Calculated properties

Q: What does r2SCAN+U give for Mn15FeO32(NO2) [P1]?
A: The shear elastic modulus is 52 GPa and the modulus of elasticity is 138 GPa.

Q: What does r2SCAN+rVV10 give for Ba₃P₂S₈ [No. 14]?
A: The shear elastic modulus is 20 GPa and the modulus of elasticity is 51 GPa.

Task: estimate the r2SCAN+rVV10 result for LiCuGa₂ intermetallic [No. 225].
Answer: shear elastic modulus 30 GPa and modulus of elasticity 80 GPa

Q: What does GGA-PBEsol give for LiTiZn₂ intermetallic [No. 225]?
A: The shear elastic modulus is 44 GPa and the modulus of elasticity is 111 GPa.

Q: What does r2SCAN+rVV10 give for V₃SbO₁₀ [No. 1]?
A: The shear elastic modulus is 78 GPa and the modulus of elasticity is 196 GPa.

Q: What does r2SCAN meta-GGA give for chromium carbide (Cr₂C) [No. 60]?
A: The shear elastic modulus is 109 GPa and the modulus of elasticity is 260 GPa.

Task: estimate the r2SCAN+rVV10 result for orthorhombic Sb₂Se₃.
Answer: shear elastic modulus 14 GPa and modulus of elasticity 36 GPa

Q: What does r2SCAN+rVV10 give for Sc₂SbTe [No. 166]?
A: The shear elastic modulus is 42 GPa and the modulus of elasticity is 104 GPa.

Q: What does r2SCAN meta-GGA give for nickel oxide (NiO₂) [No. 58]?
A: The shear elastic modulus is 133 GPa and the modulus of elasticity is 337 GPa.

Task: estimate the r2SCAN+rVV10 result for lanthanum ruthenium nitride (La₃RuN₅) [No. 130].
Answer: shear elastic modulus 62 GPa and modulus of elasticity 157 GPa

Q: What does r2SCAN meta-GGA give for AgAl₄ intermetallic [No. 166]?
A: The shear elastic modulus is 43 GPa and the modulus of elasticity is 112 GPa.

Q: What does r2SCAN meta-GGA give for BaAg2GeS4 [I222]?
A: The shear elastic modulus is 18 GPa and the modulus of elasticity is 47 GPa.